BEEF-vdW run on Sc4RhPd2Au in R-3m, (10-10) surface, 6.7 Å film finished: work function = 3.60 eV
HSE06 hybrid DFT run on La2YScO6 in P-6m2 finished: alloy formation enthalpy from the P-6m2 parent compounds LaScO3 and LaYO3 = 15.34 meV/atom
MACE-MPA-0 (machine-learned potential) run on MnRu3In4Sn4 in P4 finished: formation energy = -0.08 eV/atom
r2SCAN meta-GGA run on HfPdAgIn(1 1 0) in F-43m, thickness t = 4.7 Å finished: work function = 4.16 eV
DFT-LDA run on Hf3Si2(1 0 0) in P4/mbm, thickness t = 17.4 Å finished: calculated E_g = 0.00 eV
r2SCAN meta-GGA run on BaScZn2(1 1 0) in P4/mmm, thickness t = 7.5 Å finished: average distance from each atom to its closest neighbor = 2.940 Å, separation of the film's two opposite outermost atomic planes = 6.360 Å, separation of the closest pair of atoms = 2.687 Å
r2SCAN meta-GGA run on CdAs2(1 0 0) in P4_12_12, thickness t = 8.4 Å finished: IP = 4.48 eV
GGA-PBEsol run on In6AlPAs6 in Imm2, neutral In vacancy (site 1 of 3), 28-atom cell (remark: doubtful) finished: total spin moment per cell = 0.055 μ_B, largest local spin magnetic moment μ_spin = 0.013 μ_B
GGA-PBEsol run on NaP, (001) surface slab, approx. thickness 10 Å, Li instead of the outermost Na finished: average distance from each atom to its closest neighbor = 2.512 Å, vertical height h between the lowest and highest atoms = 8.057 Å, nearest-neighbor distance between a substituted site and the rest of the film = 2.443 Å
r2SCAN+D4 run on Cd5Zn2S4Se3 in R3m finished: calculated largest gap near E_F = 1.079 eV, calculated E_LUMO − E_HOMO = 1.079 eV
HSE12s run on MgCd2S3(0 1 0) in Cmc2_1, thickness t = 7.1 Å finished: calculated minimum direct energy gap = 3.195 eV
EAM (force field) run on MoPt3Pd3 in P6_3/m finished: elastic stiffness constant C44 = 33.12 GPa, Poisson's ratio ν_H in the Hill approximation = 0.396, polycrystalline longitudinal sound velocity = 4.263 km/s, isotropic aggregate V_S = 1.772 km/s, Debye temperature derived from elastic moduli = 241.1 K
HISS run on TaNb9C5 in P3m1 finished: density of states N(E) averaged over approximately E_F ± 0.4 eV = 0.228 states/eV per atom
GGA-PBEsol run on V4Mo3 in R-3m, Ti substituting for V (site 1 of 2), 1 in 16 finished: substitution energy E_sub = 0.22 eV
HSE06 hybrid DFT run on TiNb2Ru6Al3 in I4/mmm finished: density of states N(E) averaged over approximately E_F ± 0.4 eV = 0.373 states/eV per atom
vdW-DF2 run on ScZn2 in P6_3/mmc finished: density of states N(E) averaged over approximately E_F ± 0.4 eV = 0.943 states/eV per atom
rVV10 run on AgInP2Se6 in P-31c, ultrathin sheet, thickness of 4 layers finished: cleaving energy = 0.38 J/m2
r2SCAN+rVV10 run on V2Fe(11-20) in P-3m1, thickness t = 8.1 Å finished: γ_surf = 3.38 J/m2
HISS run on V3W(1 1 0) in Fm-3m, thickness t = 6.4 Å finished: density of states N(E) averaged over approximately E_F ± 0.2 eV = 0.874 states/eV per atom
r2SCAN meta-GGA run on LaYPt2(0 1 0) in Amm2, thickness t = 11.5 Å finished: average distance from each atom to its closest neighbor = 2.884 Å, separation of the film's two opposite outermost atomic planes = 9.713 Å, separation of the closest pair of atoms = 2.788 Å
HSE06 hybrid DFT run on MgTe2 in Pnnm finished: calculated largest gap near E_F = 1.482 eV, calculated E_LUMO − E_HOMO = 1.482 eV
HSE06 hybrid DFT run on Fe2CoPtB2 in Fmm2 finished: calculated E_g = 0.00 eV
r2SCAN+D3(BJ)-ATM run on LiNbO2 in P63/mmc, W substituting for Li, 1 in 8 finished: total spin moment per cell = 1 μ_B, largest local spin magnetic moment μ_spin = 0.760 μ_B
HISS run on XA-type Fe2CoSi(1 1 0), thickness t = 3.9 Å (remark: doubtful) finished: work function = 4.70 eV
rMS-RPBEl run on Sc4AsSe3 in Cmmm finished: density of states N(E) averaged over approximately E_F ± 0.4 eV = 0.499 states/eV per atom
GGA-PBEsol run on L12 Fe3Ni finished: density of states N(E) averaged over approximately E_F ± 0.4 eV = 1.527 states/eV per atom, DOS spin polarization near E_F = 14.16 %, largest local spin magnetic moment μ_spin = 1.830 μ_B
r2SCAN+D3(BJ)-ATM run on ordered InP0.25As0.25Sb0.5 in I-42m, neutral As-site vacancy, 32-atom cell, chemical potentials of the pure elements (remark: doubtful) finished: E_f = 2.48 eV
r2SCAN0 run on pyrochlore Sc2Ge2O7 finished: strong-absorption onset (α = 10 μm⁻¹) = 7.395 eV, reflectivity at 589 nm = 9.927 %, refractive index n (λ = 589 nm) = 1.920, k (589 nm) = 0.000, refractive index n (λ = 193 nm) = 2.270, k (193 nm) = 0.000; vs lab value: Sc2Ge2O7 (C2/m): refractive index = 1.847
r2SCAN+SOC run on Mg2Sc2Pd5Pt7 in I-42m (remark: doubtful: it includes the strain energy of another functional's geometry) finished: alloy formation enthalpy from the P4/mmm parent compounds MgScPd6 and MgScPt6 = -5.772 meV/atom
BEEF-vdW run on ordered LiBa0.5Sr0.5Bi(11-20) in P-3m1, thickness t = 9.9 Å finished: calculated minimum direct energy gap = 0.527 eV
rVV10 run on Zr2Si in I4/mmm (remark: doubtful: it includes the strain energy of another functional's geometry) finished: formation energy = -0.61 eV/atom; vs lab value: Zr2Si (I4/mcm): formation enthalpy = -208.36 kJ/mol (298 K)
r2SCAN meta-GGA run on MgZnSeTe in R3m, Br substituting for Se, 1 in 16 (remark: doubtful) finished: substitution energy E_sub = 1.66 eV